## NaFeO2 (C2/m)
AM05 results
calculated Eg: 0.00 eV

## Fe13Mn3 (P4/mmm)
PW91 results
electronic DOS in a window of about ±0.4 eV centered on the Fermi energy: 1.091 states/eV per atom
spin polarization near the Fermi level: 42.66 %
largest local spin magnetic moment μ_spin: 2.339 μ_B

## alpha-Si3N4, +2.4% biaxial strain in the (11-20) plane, other dimensions held
DFT-PBE results
mean NN distance: 1.764 Å
d_min(Si–first shell): 1.755 Å
longest center-to-vertex distance in the Si coordination polyhedron: 1.793 Å

## HfWO5 (C2), +3.6% biaxial strain in the (100) plane
DFT-PBEsol results
remark: doubtful
directionally averaged hole effective mass (harmonic mean): 3.035 mₑ